Simulation summary

HSE06-D3(BJ)//r2SCAN+rVV10 gives the reaction Si-H* + GeH4 → Si-GeH3* + H2 on Si(100)-(2×1), with one H on each dimer atom (1.18 nm² cell) (remark: r2SCAN+rVV10 missed its lab check on barriers; a lower path may exist) a barrier height measured from the adsorbed state of 2.40 eV and a transition-state energy relative to the separated reactants of 2.11 eV. r2SCAN+rVV10 predicts that the etch step (*O)Si(CH3)3 + HF(g) + NH3(g) → *OH + NH3(g) + SiF(CH3)3(g) (HF breaking the last Si-O back bond, with NH3 as the proton's relay) on SiO2(101) surface in the α-cristobalite phase with a silanol number of 4.9 OH/nm² (single silanols) (in-plane cell area of 1.63 nm²) (remark: this method missed its lab check on barriers; a higher saddle may lie on the way; a lower path may exist; other bonds change too; the saddle covers only a later part of the step) has a barrier height ΔE‡ above the adsorbed pre-reaction complex of 1.22 eV, a transition-state energy relative to the separated reactants of -0.41 eV and an overall activation barrier including desorption (largest uphill energy difference from any state to a later one) of 1.56 eV. ωB97M-V//r2SCAN+rVV10 predicts that the reaction AsH3 → AsH2* + H* on OH-terminated amorphous Al2O3 (7.2 OH nm⁻²) (supercell area of 1.11 nm²) (remark: r2SCAN+rVV10 missed its lab check on barriers; one patch of a glass that a learned potential made; the slab has a lower form) has a barrier height measured from the adsorbed state of 2.15 eV and a transition-state energy relative to the separated reactants of 1.74 eV. HSE06-D3(BJ)//r2SCAN+rVV10 predicts that the reaction SiH3* → SiH2* + H* (decomposition of an adsorbed fragment; the group's H moves to a surface Si atom that is three or more bonds from its site, and its Si atom bonds to a surface Si atom that is two bonds from its site) at the two atoms of one dimer (Ge-SiH3 and Ge-H) on otherwise clean Si(001)-2×1 (2.36 nm² cell) (remark: r2SCAN+rVV10 missed its lab check on barriers; a bare dimer is flat rather than buckled in some state; a lower path may exist; a spin crossing wasn't calculated) has a forward reaction barrier, E_a,fwd of 0.97 eV and a reverse activation energy of 1.56 eV.